Calculated properties

At the r²SCAN+U level, the (001) surface of SrV10O15 (Cmce) shows an energy of adsorption of CO at a metal or metalloid ion site of -1.67 eV.
At the r2SCAN level, the (10-11) surface of CdAs2O6 (P-31m) (on: cation) shows an energy of adsorption of CO at a metal or metalloid ion site of -0.54 eV, an energy of adsorption of H2O at a metal or metalloid ion site of -1.24 eV and a ΔΔE_ads(CO − H2O) at a metal/metalloid ion site of 0.70 eV.
At the r²SCAN+U level, a (100) slab of fresnoite-type Rb2V3O8 shows an energy of adsorption of CO at a metal or metalloid ion site of -0.19 eV.
According to r²SCAN+U, a (110) slab of cubic Mg3NiO4 (Pm-3m) (on: cation) has an energy of adsorption of CO at a metal or metalloid ion site of -0.62 eV.
At the r²SCAN+U with 6 eV on W level, a (100) slab of tetragonal Ba2CrWO6 (I4/mmm) (on: cation, u: W 6) shows an energy of adsorption of CO at a metal or metalloid ion site of -1.24 eV.
At the r²SCAN+U level, the (001) surface of Ba3V2O7 (I4/mmm) shows an energy of adsorption of CO at a metal or metalloid ion site of -0.19 eV.
According to r²SCAN+U, a (10-1) slab of monoclinic Ti2VO5 (C2/c) has an energy of adsorption of CO at a metal or metalloid ion site of -1.63 eV.
At the r²SCAN+U level, a (100) slab of monoclinic CoTcAs2O6 (C2/c) shows an energy of adsorption of CO at a metal or metalloid ion site of -1.05 eV.
According to r2SCAN, the (111) surface of SrBiO3 (P21/c) has an energy of adsorption of CO at a metal or metalloid ion site of -0.22 eV.
According to r²SCAN+U, the (001) surface of LiMnTiO4 (P4322) (on: cation) has an energy of adsorption of CO at a metal or metalloid ion site of -0.36 eV.
According to r²SCAN+U, a (100) slab of monoclinic Bi2CoTcO6 (C2/c) has an energy of adsorption of CO at a metal or metalloid ion site of -1.06 eV.
At the r²SCAN+U level, the (010) surface of HfVO4 (P2/c) (on: cation) shows an energy of adsorption of CO at a metal or metalloid ion site of -0.38 eV, an energy of adsorption of H2O at a metal or metalloid ion site of -1.08 eV and a ΔΔE_ads(CO − H2O) at a metal/metalloid ion site of 0.70 eV.
According to r²SCAN+U, a (100) slab of orthorhombic Ca3Co2O7 (Cmc2_1) has an energy of adsorption of CO at a metal or metalloid ion site of -0.29 eV.
At the r²SCAN+U level, a (010) slab of α-AgVO3 (on: cation) shows an energy of adsorption of CO at a metal or metalloid ion site of -0.51 eV, an energy of adsorption of H2O at a metal or metalloid ion site of -0.58 eV and a ΔΔE_ads(CO − H2O) at a metal/metalloid ion site of 0.07 eV.
At the r2SCAN level, a (010) slab of orthorhombic Ba3Ti2O7 (Fmm2) shows an energy of adsorption of CO at a metal or metalloid ion site of -0.08 eV.
According to r²SCAN+U, a (100) slab of orthorhombic GdTiO3 (Pnma) has an energy of adsorption of CO at a metal or metalloid ion site of -1.19 eV.
At the r²SCAN+U level, a (010) slab of monoclinic La18Ni12O41 (Cm) shows an energy of adsorption of CO at a metal or metalloid ion site of -0.30 eV.
At the r2SCAN level, a (001) slab of orthorhombic perovskite SrZrO3 (Pnma) shows an energy of adsorption of CO at a metal or metalloid ion site of -0.43 eV.
According to r²SCAN+U, the (110) surface of γ-LiFeO2 (I41/amd) (on: cation) has an energy of adsorption of CO at a metal or metalloid ion site of -0.44 eV.
According to r²SCAN+U, a (001) slab of triclinic Fe7Ti3O15 (P-1) (on: cation) has an energy of adsorption of CO at a metal or metalloid ion site of -0.53 eV.